Computed values

1. Pt2AgCu5 (space group I4/mmm): r²SCAN mass density 12.81 g/cm3, mean nearest-neighbor separation 2.624 Å, unit-cell parameter a 5.448 Å, unit cell dimension c 7.126 Å, ⟨d⟩ from the Ag site to its 12 NNs 2.657 Å
2. AgCuCdSiSe4 (space group I-4): SCAN+rVV10 electron effective mass m* 0.09 m_e